Computed values

- cubic yttrium(III) oxide (Ia-3, #206), complex of Ge on the Y site and a native O interstitial, charge +2, spin 1/2, on the Y site with 6 O at a mean 2.28 Å, about C1 symmetry, nucleus: Y with 7 O at 2.23 to 2.54 Å, 2.26 Å from the atom with the most spin: DD-PBE0 on HSE06 geometries (remark: the isotropic part lacks core polarization) isotropic part of the ⁸⁹Y hyperfine tensor 5.84 MHz, Y-89 axial HFCC b (A∥ = a_iso + 2b) 0.22 MHz
- amorphous phase of InGaZnO4 (3 K/ps quench), H on metal at an O vacancy holding one H (charge +1): r²SCAN (remark: such values missed their lab check, which had only other elements; a learned potential made the glass; some sites include a lasting rearrangement of the glass) ²H nuclear quadrupole coupling constant C_Q (mean absolute value, 24 sites) 0.057 MHz, magnitude of the ²H NQCC C_Q, lowest of 24 sites 0.028 MHz, maximum magnitude of the ²H quadrupolar coupling constant C_Q over 24 sites 0.100 MHz, SD (1σ) of abs(C_Q) for ²H over 24 sites 0.018 MHz
- α-aluminium oxide, Mn on the Al site, charge -1, spin 5/2, about C3 symmetry, nucleus: Al with 6 O at 1.83 to 2.02 Å, 2.82 Å from the atom with the most spin, mean of 3 alike: PBEsol on HSE06 geometries ²⁷Al quadrupolar coupling constant 1.86 MHz, local spin population from Voronoi analysis 0.002 electrons
- amorphous In-Ga-O with In:Ga = 1:5, In atom (with a share of the trapped electrons; neighbours O at 2.10, 2.12, 2.15 and 2.24 Å; nearest metal Ga at 2.62 Å; 5.06 Å from the defect) at interstitial H (charge -1; as a hydroxyl; nearest metals In at 2.5 Å, Ga at 2.6 Å, Ga at 2.6 Å, In at 3.0 Å and Ga at 3.2 Å): r²SCAN (remark: a learned potential made the glass; metals trap two of the electrons, and in HSE06 such forms are almost never as stable as charge +1) change in atomic-sphere s occupancy Δns (same atom, with the defect minus without) 0.07
- diamond (carbon), complex of a substitutional Mg dopant and a lattice vacancy, charge -1, spin 3/2, about C2h symmetry, nucleus: Mg with 6 C at 2.06 to 2.09 Å, part of the defect, 2.08 Å from the atom with the most spin: DD-PBE0 on HSE06 geometries (remark: the ground state is unsure; the isotropic part lacks core polarization) isotropic HFCC of magnesium-25 8.37 MHz, anisotropic ²⁵Mg hyperfine coupling constant b (A∥ = a + 2b) -1.89 MHz
- aluminium nitride (AlN), complex of Mg on the Al site and Zr on the Al site, +1 charge state, S = 1/2, symmetry close to Cs: HSE total net spin on aluminum atoms -0.01 electrons, total net spin on magnesium atoms 0.03 electrons, total net spin on nitrogen atoms 0.98 electrons, total net spin on zirconium atoms 0.00 electrons
- reaction (Cp)* → cyclo[CCHCHCHCH]* + H* on Ir(111) precovered with 3.9 N per nm², surface cell area 1.03 nm²: rev-vdW-DF2 (remark: this method missed its lab check on clean surfaces' barriers) ETS − EIS, with the adsorbed reactant as initial state 1.19 eV, reverse reaction barrier with respect to separately adsorbed products 0.56 eV, ETS(covered) − ETS(clean), both relative to the gas phase 0.47 eV
- a-SiBCN containing 8 at.% H (Si28B24N54C8H10 cell), reaction Si-N + HBr → Si-Br + H-N of one molecule with one Si-N bond, at one 1.77 Å bond picked for a low transition state and for a low product, with the attacked Si bonded to 3 N and 1 C, and the leaving N to 1 H, 1 B and 1 Si at angles of 108° and 146° to the bond, in the product: r²SCAN+rVV10 (remark: the glass is a bond-switching model; other bonds change too; the molecule splits at another bond first) r(Si_attacked–N_leaving) 3.15 angstrom, r(Si_attacked–Br_molecule) 2.28 angstrom, distance d(Br–H) between the molecule's Br and the H being transferred 2.50 angstrom, N···H distance (leaving atom to transferred atom) 1.02 angstrom